First-principles data

Q: What does r²SCAN give for Nb substituting for Sc in Sc4C3 in I-43d (1 in 16)?
A: The lattice constant a is 7.193 Å, the mean distance from the doped site to its 3 nearest neighbours is 2.153 Å and the change in volume per atom is -1.081 %.

Task: estimate the GGA-PBEsol result for KLiCdO2 in C2/m.
Answer: shear modulus (Hill average) 19.98 GPa, Young's modulus (Hill average) 53.29 GPa, highest zone-centre vibration of the computed cell 508.3 cm⁻¹, Poisson's ratio (Hill average) 0.334, longitudinal speed of sound in a polycrystal 4.375 km/s and transverse speed of sound in a polycrystal 2.185 km/s

Task: estimate the HSE result for a (0001)-oriented HfTa2Nb2 surface in R-3m (film 9.5 angstroms in thickness).
Answer: calculated band gap 0.00 eV

Task: estimate the PBE0 result for HfTi3O8 in Immm.
Answer: calculated band gap 4.35 eV

Q: What does MACE-MPA-0+D3(BJ) (machine-learned potential) give for a 2D form of Bi2SSe2 in R3m (1-layer)?
A: The cleavage energy is 0.34 J/m².

Q: What does optB88-vdW give for Pt incorporated on the Pd sublattice in PdBiSe in P213 (1 out of 8) (remark: doubtful: it includes the strain energy of another functional's geometry)?
A: The substitution energy is 0.09 eV.

Q: What does LDA+U give for InMnF3 in C2/m (remark: not the ground state)?
A: The largest spin moment on one atom is 4.674 μB.

Q: What does vdW-DF3-opt1 give for a (10-10)-oriented PdNiSn2 surface in P-3m1 (film 13.9 angstroms in thickness) (remark: doubtful: it includes the strain energy of another functional's geometry)?
A: The surface energy is 1.21 J/m².

Q: What does BEEF-vdW give for CaAuInGa in C2/m?
A: The density of states within about 0.2 eV of the Fermi level is 0.317 states/eV per atom.

Q: What does rev-vdW-DF2 give for MgTaN2 in I41/amd?
A: The density of states within about 0.2 eV of the Fermi level is 0.214 states/eV per atom.

Task: estimate the DFT-LDA result for a 2D form of GaBNP in C2/m (3 layers thick).
Answer: ionization energy 5.80 eV

Task: estimate the GGA-PBEsol result for a neutral vacant Si site (site 3 of 9) in ordered Sn0.0625Ge0.125Si0.8125 in Cm (calculated in a cell of 32 atoms).
Answer: mean outward shift of the defect site's first shell of neighbours -0.198 Å and largest shift of a host atom 0.314 Å